Task: estimate the GGA-PBEsol result for the (10-10) surface of hexagonal MgScPtSi [P6_3mc] (t_film = 11.2 Å).
Answer: surface energy 1.50 J/m²

Task: estimate the PET-OMat-S (machine-learned potential) result for the (111) surface of L12 MnNi3 [Pm-3m] (t_film = 4.0 Å).
Answer: surface energy 2.01 J/m²

Task: estimate the revPBE result for the (001) surface of CoP [Pnma] (13.7 Å film) (remark: doubtful: it includes the strain energy of another functional's geometry).
Answer: surface energy 1.22 J/m²

Q: What does GGA-PBE give for the (100) surface of ε-Ag3Sn [Pmmn] (4.9 Å film)?
A: The surface energy is 0.59 J/m².